EuZn₇Ni₈(CN)₃₂ (I222, No. 23) was studied in r²SCAN, where its density equals 2.32 g/cm³, its ΔE vs. competing phases equals 252 meV atom⁻¹ and its atomization energy per atom equals 5.44 eV/atom.

copper indium niobium oxide (CuIn₄Nb₅O₂₀) (P-1, No. 2) was studied in r²SCAN, where its density equals 6.14 g/cm³, its ΔE vs. competing phases equals 24 meV atom⁻¹ and its atomization energy per atom equals 5.79 eV/atom.

cadmium beryllium oxide (Cd₃BeO₄) (P-43n, No. 218) was studied in r²SCAN, where its density equals 6.96 g/cm³, its ΔE vs. competing phases equals 190 meV atom⁻¹ and its atomization energy per atom equals 3.79 eV/atom.